DFT results

Crystal, Space group, Functional, Total magnetic moment per atom [Bohr magnetons per atom]
TcVCl₆, P3̄1m, r²SCAN+U+rVV10, 0.8
Sn₇In₁₁Zn₇P₂₅, P1, r²SCAN, 0.0
MnPS₄, I4̄, r²SCAN, 0.7
LuTiFeCo, F-43m, r²SCAN, 0.0
SrHgSn, P3m1, r²SCAN, 0.0
As₂PoTe₂, P2₁/c, r²SCAN+rVV10, 0.0
Li₂CsSb, Fm3̄m, r²SCAN, 0.0
NiFeZr₄, I422, r²SCAN, 0.0